Formula & Case & Method & Remark & E$_c$ − ε(0/-2) [eV] \\
\hline
a-InGaZnO$_4$ with interstitial O & at a site where it rests at charge 0 as a peroxide ion, with O bonded to In at 2.15 Å, Ga at 2.20 Å, In at 2.30 Å, and O bonded to Ga at 1.95 Å, Zn at 2.13 Å & HSE & a learned potential made the glass; not checked against measurements, and a related check on crystals missed; the RPA puts such levels lower in energy; one site in one model; includes a lasting rearrangement of the glass & 0.71 \\